DFT results

compound & system & theory & mean Z* of Ba [e] & mean Z* of Hf [e] & mean Z* of O [e] \\
\hline
monoclinic P21/c HfO2 with 3.12% cation-site Ba doping and 1.56% of O sites vacant for charge compensation & in-plane cell vectors of the polar phase's (001) plane scaled by 0% biaxial strain, own orientation of lowest energy, one special quasi-random Hf31BaO63 cell & r²SCAN+rVV10 & 2.89 & 5.12 & -2.57 \\